Computed values

amorphous phase of InGaZnO$_{4}$ (3 K/ps quench), In atom (bonded to 5 O; to 4 O without the defect; 3.47 Å from the defect) at an O vacancy (charge 0; the missing O was bonded to 3 Ga; nearest metals Ga at 1.7 Å, Ga at 1.9 Å, Ga at 2.4 Å, Ga at 2.8 Å and Zn at 3.3 Å) by r2SCAN (remark: such values missed their lab check, which had only other elements; a learned potential made the glass) => ¹¹⁵In quadrupole coupling C_Q (eQV_zz/h) 153 MHz, EFG asymmetry parameter η 0.22